First-principles data

According to scalar-relativistic r2SCAN, an isolated pair of neutral B and Ni atoms (lowest electronic state found, the interaction energy over the bare nuclei's repulsion) (remark: not checked against measurements) has a screening function of the repulsive pair potential at 1.4 Å of -0.00172.

At the scalar-relativistic r2SCAN level, the isolated neutral Fe–Fe diatomic system (lowest electronic state found, interaction energy divided by the bare nuclear Coulomb repulsion) (remark: not checked against measurements) shows a screening function of the repulsive pair potential at 2 Å of -0.000328.

At the scalar-relativistic r2SCAN level, the He + W system (two neutral atoms in free space) (lowest electronic state found, interaction energy divided by the bare nuclear Coulomb repulsion) (remark: not checked against measurements; lacks spin-orbit coupling, which matters here) shows a screening function of the repulsive pair potential at 0.6 Å of 0.0402, a screening function of the repulsive pair potential at 0.7 Å of 0.0280, a screening function of the repulsive pair potential at 0.8 Å of 0.0198, a screening function of the repulsive pair potential at 0.9 Å of 0.0141, a screening function of the repulsive pair potential at 1 Å of 0.0100 and a screening function of the repulsive pair potential at 1.1 Å of 0.00702.

At the scalar-relativistic r2SCAN level, an isolated pair of neutral He and Ba atoms (lowest electronic state found, the interaction energy over the bare nuclei's repulsion) (remark: not checked against measurements) shows a screening function of the repulsive pair potential at 0.1 Å of 0.463, a screening function of the repulsive pair potential at 0.125 Å of 0.401, a screening function of the repulsive pair potential at 0.15 Å of 0.353, a screening function of the repulsive pair potential at 0.2 Å of 0.280, a screening function of the repulsive pair potential at 0.25 Å of 0.224 and a screening function of the repulsive pair potential at 0.3 Å of 0.179.

At the scalar-relativistic r2SCAN level, the Li + Rh system (two neutral atoms in free space) (lowest electronic state found, interaction energy divided by the bare nuclear Coulomb repulsion) (remark: not checked against measurements) shows a screening function of the repulsive pair potential at 0.1 Å of 0.470, a screening function of the repulsive pair potential at 0.125 Å of 0.405, a screening function of the repulsive pair potential at 0.15 Å of 0.351, a screening function of the repulsive pair potential at 0.2 Å of 0.275, a screening function of the repulsive pair potential at 0.25 Å of 0.223 and a screening function of the repulsive pair potential at 0.3 Å of 0.181.

At the scalar-relativistic r2SCAN level, the Sn + Sb system (two neutral atoms in free space) (lowest electronic state found, interaction energy divided by the bare nuclear Coulomb repulsion) (remark: not checked against measurements) shows a screening function of the repulsive pair potential at 1.4 Å of 0.00194, a screening function of the repulsive pair potential at 1.5 Å of 0.00136, a screening function of the repulsive pair potential at 1.6 Å of 0.000935, a screening function of the repulsive pair potential at 1.8 Å of 0.000389, a screening function of the repulsive pair potential at 2 Å of 8.94e-05 and a screening function of the repulsive pair potential at 2.2 Å of -6.62e-05.

According to scalar-relativistic r2SCAN, the Cd + La system (two neutral atoms in free space) (lowest electronic state found, interaction energy divided by the bare nuclear Coulomb repulsion) (remark: not checked against measurements; r2SCAN's free La atom has a configuration that isn't the lowest in CCSD(T)) has a screening function of the repulsive pair potential at 1.8 Å of 0.000598, a screening function of the repulsive pair potential at 2 Å of 0.000325, a screening function of the repulsive pair potential at 2.2 Å of 0.000164, a screening function of the repulsive pair potential at 2.4 Å of 6.79e-05, a screening function of the repulsive pair potential at 2.6 Å of 1.17e-05 and a screening function of the repulsive pair potential at 2.8 Å of -1.93e-05.

According to scalar-relativistic r2SCAN, an isolated pair of neutral Rb and Xe atoms (lowest electronic state found, the interaction energy over the bare nuclei's repulsion) (remark: not checked against measurements) has a screening function of the repulsive pair potential at 1.3 Å of 0.00432, a screening function of the repulsive pair potential at 1.4 Å of 0.00342, a screening function of the repulsive pair potential at 1.5 Å of 0.00272, a screening function of the repulsive pair potential at 1.6 Å of 0.00216, a screening function of the repulsive pair potential at 1.8 Å of 0.00136 and a screening function of the repulsive pair potential at 2 Å of 0.000843.

At the scalar-relativistic r2SCAN level, the Mn + Sr system (two neutral atoms in free space) (lowest electronic state found, interaction energy divided by the bare nuclear Coulomb repulsion) (remark: not checked against measurements) shows a screening function of the repulsive pair potential at 0.25 Å of 0.179, a screening function of the repulsive pair potential at 0.3 Å of 0.143, a screening function of the repulsive pair potential at 0.35 Å of 0.111, a screening function of the repulsive pair potential at 0.4 Å of 0.0874, a screening function of the repulsive pair potential at 0.45 Å of 0.0703 and a screening function of the repulsive pair potential at 0.5 Å of 0.0574.

According to scalar-relativistic r2SCAN, the F + Hg system (two neutral atoms in free space) (lowest electronic state found, interaction energy divided by the bare nuclear Coulomb repulsion) (remark: not checked against measurements) has a screening function of the repulsive pair potential at 1.2 Å of 0.00348, a screening function of the repulsive pair potential at 1.3 Å of 0.00217, a screening function of the repulsive pair potential at 1.4 Å of 0.00126, a screening function of the repulsive pair potential at 1.5 Å of 0.000643, a screening function of the repulsive pair potential at 1.6 Å of 0.000236 and a screening function of the repulsive pair potential at 1.8 Å of -0.000186.

According to scalar-relativistic r2SCAN, the Xe + Ta system (two neutral atoms in free space) (lowest electronic state found, interaction energy divided by the bare nuclear Coulomb repulsion) (remark: not checked against measurements) has a screening function of the repulsive pair potential at 0.9 Å of 0.00771, a screening function of the repulsive pair potential at 1 Å of 0.00554 and a screening function of the repulsive pair potential at 1.1 Å of 0.00402.

According to scalar-relativistic r2SCAN, the Ar + Zn system (two neutral atoms in free space) (lowest electronic state found, interaction energy divided by the bare nuclear Coulomb repulsion) (remark: not checked against measurements) has a screening function of the repulsive pair potential at 0.2 Å of 0.261, a screening function of the repulsive pair potential at 0.25 Å of 0.201, a screening function of the repulsive pair potential at 0.3 Å of 0.156, a screening function of the repulsive pair potential at 0.35 Å of 0.122, a screening function of the repulsive pair potential at 0.4 Å of 0.0987 and a screening function of the repulsive pair potential at 0.45 Å of 0.0813.

According to scalar-relativistic r2SCAN, the Sr + Zr system (two neutral atoms in free space) (lowest electronic state found, interaction energy divided by the bare nuclear Coulomb repulsion) (remark: not checked against measurements; r2SCAN's free Zr atom has a configuration that isn't the lowest in CCSD(T)) has a screening function of the repulsive pair potential at 1.1 Å of 0.00684, a screening function of the repulsive pair potential at 1.2 Å of 0.00499, a screening function of the repulsive pair potential at 1.3 Å of 0.00360, a screening function of the repulsive pair potential at 1.4 Å of 0.00260, a screening function of the repulsive pair potential at 1.5 Å of 0.00187 and a screening function of the repulsive pair potential at 1.6 Å of 0.00133.

At the scalar-relativistic r2SCAN level, the Ne + Mg system (two neutral atoms in free space) (lowest electronic state found, interaction energy divided by the bare nuclear Coulomb repulsion) (remark: not checked against measurements) shows a screening function of the repulsive pair potential at 0.35 Å of 0.170, a screening function of the repulsive pair potential at 0.4 Å of 0.138, a screening function of the repulsive pair potential at 0.45 Å of 0.113, a screening function of the repulsive pair potential at 0.5 Å of 0.0940, a screening function of the repulsive pair potential at 0.6 Å of 0.0696 and a screening function of the repulsive pair potential at 0.7 Å of 0.0560.

According to scalar-relativistic r2SCAN, the isolated neutral Mg–Mg diatomic system (lowest electronic state found, interaction energy divided by the bare nuclear Coulomb repulsion) (remark: not checked against measurements) has a screening function of the repulsive pair potential at 0.1 Å of 0.519, a screening function of the repulsive pair potential at 0.125 Å of 0.456, a screening function of the repulsive pair potential at 0.15 Å of 0.405, a screening function of the repulsive pair potential at 0.2 Å of 0.323, a screening function of the repulsive pair potential at 0.25 Å of 0.256 and a screening function of the repulsive pair potential at 0.3 Å of 0.204.

According to scalar-relativistic r2SCAN, the H + Ru system (two neutral atoms in free space) (lowest electronic state found, interaction energy divided by the bare nuclear Coulomb repulsion) (remark: not checked against measurements) has a screening function of the repulsive pair potential at 1.2 Å of -0.00132 and a screening function of the repulsive pair potential at 1.3 Å of -0.00372.

According to scalar-relativistic r2SCAN, the Cu + Ta system (two neutral atoms in free space) (lowest electronic state found, interaction energy divided by the bare nuclear Coulomb repulsion) (remark: not checked against measurements) has a screening function of the repulsive pair potential at 0.35 Å of 0.0863, a screening function of the repulsive pair potential at 0.4 Å of 0.0663, a screening function of the repulsive pair potential at 0.45 Å of 0.0520, a screening function of the repulsive pair potential at 0.5 Å of 0.0413, a screening function of the repulsive pair potential at 0.6 Å of 0.0265 and a screening function of the repulsive pair potential at 0.7 Å of 0.0167.

At the scalar-relativistic r2SCAN level, an isolated pair of neutral Cs and Bi atoms (lowest electronic state found, the interaction energy over the bare nuclei's repulsion) (remark: not checked against measurements; lacks spin-orbit coupling, which matters here) shows a screening function of the repulsive pair potential at 1.2 Å of 0.00328, a screening function of the repulsive pair potential at 1.3 Å of 0.00245, a screening function of the repulsive pair potential at 1.4 Å of 0.00185, a screening function of the repulsive pair potential at 1.5 Å of 0.00140, a screening function of the repulsive pair potential at 1.6 Å of 0.00105 and a screening function of the repulsive pair potential at 1.8 Å of 0.000589.

At the scalar-relativistic r2SCAN level, the In + Tl system (two neutral atoms in free space) (lowest electronic state found, interaction energy divided by the bare nuclear Coulomb repulsion) (remark: not checked against measurements; lacks spin-orbit coupling, which matters here) shows a screening function of the repulsive pair potential at 2 Å of 0.000127, a screening function of the repulsive pair potential at 2.2 Å of 2.57e-05, a screening function of the repulsive pair potential at 2.4 Å of -2.5e-05 and a screening function of the repulsive pair potential at 2.6 Å of -4.83e-05.

According to scalar-relativistic r2SCAN, the O + V system (two neutral atoms in free space) (lowest electronic state found, interaction energy divided by the bare nuclear Coulomb repulsion) (remark: not checked against measurements) has a screening function of the repulsive pair potential at 0.4 Å of 0.121, a screening function of the repulsive pair potential at 0.45 Å of 0.0995, a screening function of the repulsive pair potential at 0.5 Å of 0.0805 and a screening function of the repulsive pair potential at 0.6 Å of 0.0507.

At the scalar-relativistic r2SCAN level, an isolated pair of neutral Sn and Hf atoms (lowest electronic state found, the interaction energy over the bare nuclei's repulsion) (remark: not checked against measurements; lacks spin-orbit coupling, which matters here) shows a screening function of the repulsive pair potential at 1.1 Å of 0.00375, a screening function of the repulsive pair potential at 1.2 Å of 0.00270, a screening function of the repulsive pair potential at 1.3 Å of 0.00194, a screening function of the repulsive pair potential at 1.4 Å of 0.00138, a screening function of the repulsive pair potential at 1.5 Å of 0.000975 and a screening function of the repulsive pair potential at 1.6 Å of 0.000679.

According to scalar-relativistic r2SCAN, an isolated pair of neutral Sc and Y atoms (lowest electronic state found, the interaction energy over the bare nuclei's repulsion) (remark: not checked against measurements) has a screening function of the repulsive pair potential at 0.25 Å of 0.185, a screening function of the repulsive pair potential at 0.3 Å of 0.146, a screening function of the repulsive pair potential at 0.35 Å of 0.118, a screening function of the repulsive pair potential at 0.4 Å of 0.0931, a screening function of the repulsive pair potential at 0.45 Å of 0.0744 and a screening function of the repulsive pair potential at 0.5 Å of 0.0608.

According to scalar-relativistic r2SCAN, an isolated pair of neutral S and Ga atoms (lowest electronic state found, the interaction energy over the bare nuclei's repulsion) (remark: not checked against measurements) has a screening function of the repulsive pair potential at 1.1 Å of 0.00696, a screening function of the repulsive pair potential at 1.2 Å of 0.00476, a screening function of the repulsive pair potential at 1.3 Å of 0.00305, a screening function of the repulsive pair potential at 1.4 Å of 0.00175, a screening function of the repulsive pair potential at 1.5 Å of 0.000785 and a screening function of the repulsive pair potential at 1.6 Å of 8.24e-05.

According to scalar-relativistic r2SCAN, the In + Ir system (two neutral atoms in free space) (lowest electronic state found, interaction energy divided by the bare nuclear Coulomb repulsion) (remark: not checked against measurements; lacks spin-orbit coupling, which matters here) has a screening function of the repulsive pair potential at 1.1 Å of 0.00379, a screening function of the repulsive pair potential at 1.2 Å of 0.00267, a screening function of the repulsive pair potential at 1.3 Å of 0.00186, a screening function of the repulsive pair potential at 1.4 Å of 0.00128, a screening function of the repulsive pair potential at 1.5 Å of 0.000870 and a screening function of the repulsive pair potential at 1.6 Å of 0.000578.